| compound | case | functional | remark | result |
|---|---|---|---|---|
| Si-Ge bond oxidation in an aqueous medium with HO2⁻ as the oxidant (SiGe represented by a SiF3-Ge(GeH3)3 cluster) | explicit solvation by 3 extra H2O, etchant conc. 1 M, nonconcerted oxidation, alternate mechanism to the lowest found | PBE0-D3(BJ)/SMD//B3LYP-D4 | this method missed its lab check; rough, as a constrained structure stands in for a saddle; ωB97M-V's barriers for Ge and SiGe are far above those from measured etch rates | Gibbs free energy barrier at 25 °C (largest rise from the reactants or any preceding minimum) 54.5 kJ mol⁻¹ |
| aqueous-phase scission of the tantalum–oxygen bond in TaO(OH)2-OTaO(OH)2 (a molecular model for Ta2O5) by H3PO4 | 6 additional explicit water molecules, 1 M etchant, pathway in which the metal first binds the incoming group | LC-ωPBE-D3(BJ)/SMD//B3LYP-D4 | this method missed its lab check; the metal has fewer neighbors than in many solids, so may react far more easily than its film; the metal may hold too few waters; ωB97M-V's barriers on metals are below measured ones; forms with a further bridge, which can be much lower, were left out | Gibbs free energy barrier at 25 °C (largest rise from the reactants or any preceding minimum) 72.0 kJ mol⁻¹; per-bond log10 TST rate (rate in s⁻¹) for 1 M etchant at T = 25 °C 0.2 |
| cleavage of the Hf-O bond in Hf(OSiH3)2(OH)-OSiH3 (a model cluster for Hf silicate) by aqueous HF | 3 additional explicit water molecules, 1 M etchant, pathway in which the metal first binds the incoming group | PBE0-D3(BJ)/SMD//B3LYP-D4 | this method missed its lab check; the metal has fewer neighbors than in many solids, so may react far more easily than its film; the metal may hold too few waters; ωB97M-V's barriers on metals are below measured ones; forms with a further bridge, which can be much lower, were left out | Gibbs free energy barrier at 25 °C (largest rise from the reactants or any preceding minimum) 64.7 kJ mol⁻¹; per-bond log10 TST rate (rate in s⁻¹) for 1 M etchant at T = 25 °C 1.5 |
| Si-O bond breaking by OH⁻(aq) in SiO2 modeled as a Si(OSiH3)(OH)2-OSiH3 cluster | associative attack at 1 molar etchant, with 6 more water molecules included explicitly | PBE0-D3(BJ)/SMD//B3LYP-D4 | this method missed its lab check | Gibbs free energy barrier at 25 °C (largest rise from the reactants or any preceding minimum) 71.5 kJ mol⁻¹; per-bond log10 TST rate (rate in s⁻¹) for 1 M etchant at T = 25 °C 0.3 |